Simulation summary

Compound	Case	Theory	Remark	Reaction enthalpy at 298 K [eV]
reaction Ru(acac)3(g) + 9 (CH3)2NNH2(g) → Ru(s) + 9 CH3NCH2(g) + 9 HCN(g) + 6 CO(g) + 39/2 H2(g)	acac: acetylacetonate	ωB97M-V with measured sublimation enthalpies	this method missed its lab check	18.25
the reaction RhCp(CO)2(g) + AlI3(g) + 1/2 H2(g) → RhAl(s) + CpH(g) + 2 CO(g) + 3/2 I2(g)	-	CCSD(T) with measured sublimation enthalpies and rev-vdW-DF2's formation energy of the solid	-	1.74